Simulation summary

Ti substituting for Sc at the coincidence interface of Al3Sc(111) with Ti(0001), one impurity atom per 0.87 nm², near-coincidence match of 1:4 surface cells, in-plane rotation 0°, misfit accommodated by straining the titanium -1.6% and -1.6%
functional: r2SCAN meta-GGA
remark: not checked against measurements; an idealized interface, with no sites tried inside the Ti; the conductor would break within itself first
segregation energy to the Ti free surface created by fracture, relative to a substitutional solute in bulk Al3Sc (negative if bound): 2.99 eV